| compound | symmetry | system | theory | remark | result |
|---|---|---|---|---|---|
| AlGaP2 | P-4m2 | - | TASK | - | hole eff. mass (directional harmonic avg.) 0.313 m_0 |
| HfTi3O8 | P2/m | - | DFT-LDA | - | hole eff. mass (directional harmonic avg.) 2.112 m_0 |
| HfTiO4 (hafnium titanium oxide) | P-4m2, tetragonal | - | DFT (PBE) | doubtful | hole eff. mass (directional harmonic avg.) 1.255 m_0 |
| KRbY2Cd2As4 | Cm, monoclinic | - | DFT (PBEsol) | - | hole eff. mass (directional harmonic avg.) 0.379 m_0 |
| In2Al4P3As3 | Cm, monoclinic | - | WC | - | hole eff. mass (directional harmonic avg.) 0.233 m_0 |
| BaSnHf2O6 | Pmm2 | -0.8% biaxial strain in the (001) plane | DFT (r2SCAN) | doubtful | hole eff. mass (directional harmonic avg.) 2.198 m_0 |
| tetragonal PbTiO3 | P4mm, tetragonal | - | GLLB-SC | - | hole eff. mass (directional harmonic avg.) 0.604 m_0 |
| Zr2O3Se | Pmm2, orthorhombic | - | DFT (PBE) | doubtful | hole eff. mass (directional harmonic avg.) 1.167 m_0 |
| Al4GeO8 | C2/m, monoclinic | - | DFT (r2SCAN) | - | hole eff. mass (directional harmonic avg.) 4.421 m_0 |
| In7AlP7As | Pm, monoclinic | biaxial ε_∥ = +1.5%, (001) plane | DFT (r2SCAN) | - | hole eff. mass (directional harmonic avg.) 0.185 m_0; strain energy 5.074 meV per atom; avg. in-plane stress (+ = tension) 2.118 GPa |
| Pb2HfZrO6 (lead hafnium zirconium oxide) | P4mm, tetragonal | - | DFT-LDA | - | hole eff. mass (directional harmonic avg.) 0.577 m_0 |
| AlTaCl8 | P2 | - | DFT (PBE) | doubtful | hole eff. mass (directional harmonic avg.) 4.742 m_0 |